First-principles data

ScInSi2Se6 in R3
functional: HSE06
theoretical least direct gap: 2.49 eV
theoretical band gap with spin-orbit coupling: 2.16 eV

Na2SeS in P-3m1
functional: HSE06
theoretical least direct gap: 1.79 eV
theoretical band gap with spin-orbit coupling: 1.69 eV

Al6CrO12 in R-3
functional: HSE06
theoretical least direct gap: 2.14 eV

ZnHf(BO3)2 in R-3
functional: r²SCANh
theoretical least direct gap: 6.31 eV
density: 6.14 g/cm³
energy above competing phases: 39 meV/atom

BeTe in F-43m
functional: HSE06
theoretical least direct gap: 4.48 eV
observed: smallest direct gap 4.2 eV

LiCuCdSiSe4 in P21/c
functional: HSE06
theoretical least direct gap: 2.38 eV
theoretical band gap with spin-orbit coupling: 2.30 eV

Ba5Hf2S11 in P1
functional: r²SCAN+rVV10
theoretical least direct gap: 0.80 eV

CF2 in Pnma
functional: HSE06
theoretical least direct gap: 6.93 eV